First-principles data

compound & symmetry & system & method & remark & lowest principal value of the elastic dipole difference, saddle point minus orientation-averaged ground state (positive = expansive) [eV] & intermediate principal value of the saddle-point elastic dipole tensor relative to the orientation-averaged ground state (positive = expansive) [eV] & maximum eigenvalue of the elastic dipole difference P$_{saddle}$ − ⟨P$_{gs}$⟩, with ⟨ ⟩ the average over orientations (positive = expansive) [eV] \\
\hline
monoclinic hafnium dioxide & P2$_1$/c, No. 14 & migration of the Li interstitial, path: the lowest for long-range travel within one plane, charge +1 & HSE06 & not checked against measurements & -5.0 & 7.3 & 10.7 \\
3C-SiC & F-43m & O migration by the vacancy mechanism, path: the lowest for long-range travel, on C's site, paired with a vacancy of C, charge +2 & r2SCAN & a rival form or path lies close; not checked against measurements & -14.8 & 14.8 & 20.3 \\